Relaxed structures from a DFT study of the etch step (*N)ZrF3 + HF(g) + H2O(g) → *NH + H2O(g) + ZrF4(g) (HF breaking the last Zr-N back bond, with H2O as the proton's relay; once the site has reacted with 2 HF; Zr in place of the reacting Si atom; the site also has a dative bond to *NH2) on β-Si3N4(0001) with 6.0 NH2 and 6.0 NH per nm²

They can include metastable forms, forms that only their symmetry keeps from distorting, and reference structures, such as a clean host or a free molecule. Many lattices were held, and may come from another functional. Learned potentials proposed many of the starting structures, and made any amorphous part.

A slab (4 F, 48 H, 68 N, 1 O, 44 Si and 1 Zr atoms), relaxed in r2SCAN+rVV10 with the first 60 atoms held:
166
Lattice="13.1581 0 0 -6.5791 11.3953 0 0 0 27.5" pbc="T T F"
H 10.907 0.976 6
H 6.859 1.361 6
H 1.971 1.461 6
H 4.328 4.775 6
H 0.28 5.159 6
H 8.55 5.26 6
H -2.251 8.573 6
H 6.859 8.958 6
H 1.971 9.058 6
H 4.546 1.866 6.36
H -0.657 2.727 6.36
H 9.269 3.005 6.359
H -2.033 5.664 6.36
H 5.922 6.525 6.36
H 2.689 6.803 6.359
H 4.546 9.463 6.36
H -0.657 10.323 6.36
H -3.89 10.602 6.359
N 8.772 0 7.197
Si 10.487 0.212 7.197
Si 7.731 1.379 7.197
Si 1.52 2.207 7.197
N -0.203 2.392 7.197
N 4.609 2.426 7.197
N 8.752 2.779 7.197
N 2.193 3.798 7.197
Si 3.908 4.011 7.197
Si 1.152 5.177 7.197
Si 8.099 6.006 7.197
N -1.97 6.225 7.197
N 6.376 6.191 7.197
N 2.173 6.577 7.197
N -4.386 7.597 7.197
Si -2.672 7.809 7.197
Si 7.731 8.975 7.197
Si 1.52 9.804 7.197
N -0.203 9.989 7.197
N 4.609 10.023 7.197
N -4.406 10.375 7.197
N 4.386 0 8.649
N 10.985 1.02 8.649
N 1.97 1.372 8.649
N 6.783 1.406 8.649
Si 5.059 1.591 8.649
Si -1.152 2.42 8.649
Si 9.251 3.586 8.649
N -2.193 3.799 8.649
N 4.406 4.818 8.649
N 0.203 5.205 8.649
N 8.549 5.171 8.649
Si -1.52 5.389 8.649
Si 5.427 6.218 8.649
Si 2.672 7.384 8.649
N 4.386 7.597 8.649
N -2.173 8.617 8.649
N 1.97 8.969 8.649
N 6.782 9.003 8.649
Si 5.059 9.188 8.649
Si -1.152 10.017 8.649
Si -3.908 11.183 8.649
N 8.772 0.005 10.115
Si 10.491 0.2 10.102
Si 7.735 1.392 10.104
Si 1.51 2.212 10.092
N -0.22 2.401 10.109
N 4.627 2.414 10.096
N 8.767 2.791 10.095
N 2.195 3.801 10.149
Si 3.92 3.996 10.113
Si 1.165 5.19 10.097
Si 8.081 6.004 10.1
N -1.955 6.211 10.096
N 6.355 6.175 10.097
N 2.179 6.595 10.097
N 8.771 7.59 10.123
Si -2.668 7.795 10.102
Si 7.741 8.981 10.099
Si 1.507 9.813 10.096
N -0.217 9.983 10.096
N 4.623 10.014 10.095
N -4.389 10.372 10.087
N 1.998 1.336 11.465
Si 9.254 3.608 11.546
N 8.546 5.18 11.55
Si 2.681 7.429 11.542
N 1.959 8.989 11.547
Si -3.89 11.171 11.547
N 10.978 0.999 11.568
N 6.797 1.425 11.559
Si 5.077 1.576 11.557
Si -1.176 2.408 11.555
N 4.39 4.793 11.58
N 0.226 5.216 11.562
Si -1.499 5.393 11.557
Si 5.408 6.192 11.56
N 4.397 7.599 11.633
N -2.164 8.584 11.558
N 6.806 9.017 11.555
Si 5.091 9.183 11.552
Si -1.157 9.987 11.56
N -2.178 3.804 11.659
N -2.175 11.376 11.652
H 2.276 1.979 12.206
H 0.354 1.435 12.871
N 4.513 2.429 12.925
N 8.761 2.727 12.912
N 6.426 6.215 12.927
N 2.191 6.595 12.947
N -0.164 9.961 12.947
N 4.575 10.043 12.937
N -4.41 10.336 12.939
Si 10.431 0.186 13.018
Si 7.72 1.379 13.035
N -0.238 2.26 13.046
Si 1.209 5.215 12.978
Si 8.113 6.013 13.009
N -2.026 6.23 12.954
Si -2.676 7.823 13.032
Si 7.733 8.966 13.025
Si 1.529 9.796 13.022
Si 3.89 4.018 13.07
N 2.157 11.391 13.128
N -4.38 7.595 13.168
N 2.198 3.878 13.346
H -2.551 5.601 13.569
H 2.977 6.507 13.596
H 6.079 6.872 13.628
H 4.177 9.407 13.631
H 4.279 1.803 13.693
H -0.997 1.931 13.692
H 9.35 2.916 13.714
H -3.699 10.343 13.668
H -0.579 10.483 13.713
N 8.666 5.174 14.422
H -0.749 5.411 14.353
N -2.272 8.709 14.448
N 6.732 8.863 14.428
N 2.127 9.022 14.442
N 10.942 0.95 14.488
N 6.89 1.491 14.517
N 4.426 4.895 14.454
N 0.23 5.15 14.45
H 6.119 2.136 14.608
H 5.413 5.073 14.575
H 1.831 8.074 14.619
H 6.085 9.622 14.587
H 8.225 4.293 14.651
H -1.317 8.899 14.711
Zr 1.043 2.983 14.896
H 11.687 0.531 15.029
F 1.382 1.024 14.954
H 6.781 0.695 15.131
H 10.245 1.329 15.115
H 0.614 5.753 15.175
H 8.713 5.76 15.247
H 3.982 4.609 15.319
H -2.821 8.478 15.265
H 7.239 8.649 15.278
H 2.056 9.591 15.277
H 2.982 0.626 15.454
O 3.895 0.861 15.719
F -0.551 3 16.024
H -1.589 11.238 16.052
F 2.469 3.261 16.239
F -0.812 10.668 16.178
H 3.768 1.661 16.251

A slab (4 F, 48 H, 68 N, 1 O, 44 Si and 1 Zr atoms), relaxed in r2SCAN+rVV10 with the first 60 atoms held:
166
Lattice="13.1581 0 0 -6.5791 11.3953 0 0 0 27.5" pbc="T T F"
H 10.907 0.976 6
H 6.859 1.361 6
H 1.971 1.461 6
H 4.328 4.775 6
H 0.28 5.159 6
H 8.55 5.26 6
H -2.251 8.573 6
H 6.859 8.958 6
H 1.971 9.058 6
H 4.546 1.866 6.36
H -0.657 2.727 6.36
H 9.269 3.005 6.359
H -2.033 5.664 6.36
H 5.922 6.525 6.36
H 2.689 6.803 6.359
H 4.546 9.463 6.36
H -0.657 10.323 6.36
H -3.89 10.602 6.359
N 8.772 0 7.197
Si 10.487 0.212 7.197
Si 7.731 1.379 7.197
Si 1.52 2.207 7.197
N -0.203 2.392 7.197
N 4.609 2.426 7.197
N 8.752 2.779 7.197
N 2.193 3.798 7.197
Si 3.908 4.011 7.197
Si 1.152 5.177 7.197
Si 8.099 6.006 7.197
N -1.97 6.225 7.197
N 6.376 6.191 7.197
N 2.173 6.577 7.197
N -4.386 7.597 7.197
Si -2.672 7.809 7.197
Si 7.731 8.975 7.197
Si 1.52 9.804 7.197
N -0.203 9.989 7.197
N 4.609 10.023 7.197
N -4.406 10.375 7.197
N 4.386 0 8.649
N 10.985 1.02 8.649
N 1.97 1.372 8.649
N 6.783 1.406 8.649
Si 5.059 1.591 8.649
Si -1.152 2.42 8.649
Si 9.251 3.586 8.649
N -2.193 3.799 8.649
N 4.406 4.818 8.649
N 0.203 5.205 8.649
N 8.549 5.171 8.649
Si -1.52 5.389 8.649
Si 5.427 6.218 8.649
Si 2.672 7.384 8.649
N 4.386 7.597 8.649
N -2.173 8.617 8.649
N 1.97 8.969 8.649
N 6.782 9.003 8.649
Si 5.059 9.188 8.649
Si -1.152 10.017 8.649
Si -3.908 11.183 8.649
N 8.772 0.002 10.116
Si 10.492 0.198 10.103
Si 7.739 1.389 10.104
Si 1.509 2.214 10.088
N -0.22 2.402 10.102
N 4.621 2.416 10.098
N 8.76 2.795 10.1
N 2.195 3.8 10.129
Si 3.914 4.004 10.107
Si 1.163 5.186 10.097
Si 8.085 6.007 10.098
N -1.949 6.212 10.098
N 6.358 6.187 10.099
N 2.175 6.595 10.098
N -4.384 7.591 10.113
Si -2.665 7.795 10.1
Si 7.741 8.98 10.105
Si 1.511 9.807 10.099
N -0.212 9.986 10.094
N 4.625 10.011 10.098
N -4.39 10.375 10.089
N 2.001 1.346 11.466
Si 5.076 1.571 11.544
Si -1.182 2.415 11.538
Si -3.888 11.183 11.539
N 10.976 1.005 11.562
N 6.799 1.423 11.568
Si 9.245 3.613 11.557
N 4.379 4.811 11.565
N 0.227 5.18 11.559
N 8.54 5.184 11.552
Si -1.49 5.39 11.56
Si 5.403 6.203 11.554
Si 2.669 7.414 11.556
N 4.389 7.603 11.645
N -2.164 8.589 11.554
N 1.955 8.982 11.553
N 6.817 9.028 11.57
Si 5.098 9.186 11.56
Si -1.152 9.986 11.554
N -2.173 11.375 11.63
N -2.189 3.807 11.657
H 2.156 2.016 12.226
N 6.428 6.204 12.92
N 2.162 6.552 12.946
N -0.155 9.99 12.941
N 4.596 10.062 12.93
Si 10.46 0.198 13.028
H 0.147 1.362 12.997
Si 7.746 1.371 13.021
N -0.276 2.295 13.037
N 4.583 2.42 12.966
N 8.771 2.739 12.952
Si 3.893 4.015 13.048
Si 1.22 5.123 12.979
Si 8.12 6.035 13.007
N -1.998 6.239 12.954
Si -2.672 7.811 13.022
Si 1.54 9.799 13.026
N -4.373 10.379 12.978
N -4.38 7.614 13.115
Si 7.745 9 13.056
N 2.179 11.39 13.118
N 2.229 3.794 13.272
H 5.374 2.32 13.637
H 9.534 2.719 13.626
H -2.499 5.622 13.599
H 2.924 6.518 13.624
H -3.556 10.192 13.57
H -1.064 2.188 13.701
H 5.931 6.516 13.744
H 4.344 9.453 13.703
H -0.642 10.354 13.753
H 3.584 1.674 13.863
H 2.44 0.527 14.219
H -0.716 5.152 14.447
N 8.693 5.234 14.421
N -2.288 8.708 14.435
N 2.1 9.01 14.447
N 10.855 1.014 14.499
N 6.803 1.583 14.453
N 4.465 4.836 14.461
N 0.281 4.976 14.456
O 2.914 1.305 14.596
H 8.427 4.277 14.595
H 1.777 8.072 14.636
N 6.954 9.111 14.56
H 5.456 4.802 14.662
H -1.343 8.789 14.776
H 6.604 10.019 14.84
H 6.305 0.848 14.943
H 11.744 0.864 14.971
Zr 1.125 2.8 14.955
H 6.427 8.363 14.981
F 0.531 0.864 15.12
H 7.161 2.25 15.122
H 10.111 1.044 15.183
H 0.664 5.506 15.236
H -2.945 8.64 15.201
H 3.937 4.555 15.285
H 8.73 5.784 15.269
H 2.113 9.579 15.284
H 4.003 0.563 15.487
F 4.748 0.065 15.849
F -0.45 3.053 16.095
F 2.344 3.582 16.262

A slab (4 F, 48 H, 68 N, 1 O, 44 Si and 1 Zr atoms), relaxed in r2SCAN+rVV10 with the first 60 atoms held:
166
Lattice="13.1581 0 0 -6.5791 11.3953 0 0 0 27.5" pbc="T T F"
H 10.907 0.976 6
H 6.859 1.361 6
H 1.971 1.461 6
H 4.328 4.775 6
H 0.28 5.159 6
H 8.55 5.26 6
H -2.251 8.573 6
H 6.859 8.958 6
H 1.971 9.058 6
H 4.546 1.866 6.36
H -0.657 2.727 6.36
H 9.269 3.005 6.359
H -2.033 5.664 6.36
H 5.922 6.525 6.36
H 2.689 6.803 6.359
H 4.546 9.463 6.36
H -0.657 10.323 6.36
H -3.89 10.602 6.359
N 8.772 0 7.197
Si 10.487 0.212 7.197
Si 7.731 1.379 7.197
Si 1.52 2.207 7.197
N -0.203 2.392 7.197
N 4.609 2.426 7.197
N 8.752 2.779 7.197
N 2.193 3.798 7.197
Si 3.908 4.011 7.197
Si 1.152 5.177 7.197
Si 8.099 6.006 7.197
N -1.97 6.225 7.197
N 6.376 6.191 7.197
N 2.173 6.577 7.197
N -4.386 7.597 7.197
Si -2.672 7.809 7.197
Si 7.731 8.975 7.197
Si 1.52 9.804 7.197
N -0.203 9.989 7.197
N 4.609 10.023 7.197
N -4.406 10.375 7.197
N 4.386 0 8.649
N 10.985 1.02 8.649
N 1.97 1.372 8.649
N 6.783 1.406 8.649
Si 5.059 1.591 8.649
Si -1.152 2.42 8.649
Si 9.251 3.586 8.649
N -2.193 3.799 8.649
N 4.406 4.818 8.649
N 0.203 5.205 8.649
N 8.549 5.171 8.649
Si -1.52 5.389 8.649
Si 5.427 6.218 8.649
Si 2.672 7.384 8.649
N 4.386 7.597 8.649
N -2.173 8.617 8.649
N 1.97 8.969 8.649
N 6.782 9.003 8.649
Si 5.059 9.188 8.649
Si -1.152 10.017 8.649
Si -3.908 11.183 8.649
N 8.772 0.002 10.117
Si 10.491 0.199 10.104
Si 7.738 1.389 10.104
Si 1.51 2.215 10.089
N -0.219 2.401 10.102
N 4.622 2.416 10.099
N 8.76 2.795 10.1
N 2.198 3.8 10.131
Si 3.918 4.005 10.109
Si 1.164 5.186 10.097
Si 8.081 6.006 10.1
N -1.95 6.211 10.098
N 6.357 6.187 10.096
N 2.176 6.594 10.097
N 8.774 7.591 10.123
Si -2.664 7.794 10.101
Si 7.742 8.982 10.101
Si 1.512 9.806 10.1
N -0.213 9.986 10.094
N 4.623 10.012 10.096
N -4.388 10.375 10.09
N 2 1.345 11.468
Si 5.077 1.574 11.547
Si -1.181 2.414 11.539
Si -3.887 11.184 11.541
N 10.979 1.002 11.564
N 6.8 1.424 11.569
Si 9.246 3.612 11.557
N 4.391 4.81 11.565
N 0.227 5.18 11.558
N 8.535 5.182 11.556
Si -1.489 5.387 11.559
Si 5.409 6.204 11.56
Si 2.671 7.409 11.557
N 4.391 7.603 11.642
N -2.163 8.59 11.557
N 1.955 8.978 11.553
N 6.813 9.037 11.562
Si 5.091 9.185 11.557
Si -1.152 9.99 11.553
N -2.173 11.377 11.633
N -2.189 3.805 11.654
H 2.153 2.019 12.227
N 8.774 2.734 12.949
N -2.005 6.232 12.95
N 6.431 6.238 12.928
N 2.17 6.543 12.945
N -0.154 9.998 12.938
N 4.603 10.058 12.937
Si 10.462 0.196 13.031
H 0.148 1.367 13.006
Si 7.749 1.368 13.023
N -0.278 2.299 13.04
N 4.583 2.424 12.969
Si 1.222 5.118 12.977
Si 8.119 6.037 13.01
Si -2.663 7.81 13.025
Si 7.737 8.994 13.034
Si 1.54 9.797 13.026
N -4.37 10.368 12.976
Si 3.893 4.024 13.051
N 2.182 11.386 13.118
N -4.373 7.623 13.158
N 2.227 3.783 13.264
H 5.375 2.324 13.638
H 9.534 2.72 13.627
H -2.507 5.615 13.595
H 2.945 6.48 13.609
H 6.068 6.884 13.63
H -3.553 10.181 13.567
H -1.065 2.193 13.705
H 4.3 9.43 13.681
H -0.634 10.387 13.742
H 3.595 1.679 13.858
H 2.445 0.533 14.222
N 4.431 4.879 14.441
H -0.714 5.149 14.446
N 8.708 5.217 14.411
N -2.244 8.708 14.43
N 6.753 8.921 14.447
N 2.101 9.004 14.442
N 10.859 1.009 14.502
N 6.813 1.576 14.455
N 0.284 4.979 14.455
O 2.927 1.306 14.596
H 8.42 4.261 14.561
H 5.411 5.082 14.571
H 1.82 8.051 14.615
H -1.28 8.792 14.716
H 6.242 9.764 14.676
H 6.323 0.847 14.962
H 11.751 0.861 14.973
Zr 1.134 2.804 14.96
F 0.543 0.873 15.126
H 7.113 2.295 15.097
H 10.116 1.04 15.187
H 0.666 5.517 15.23
H -2.835 8.565 15.238
H 3.976 4.586 15.3
H 8.69 5.749 15.271
H 7.271 8.624 15.266
H 2.111 9.559 15.287
H 4.009 0.577 15.489
F 4.748 0.078 15.867
F -0.44 3.061 16.102
F 2.359 3.571 16.267
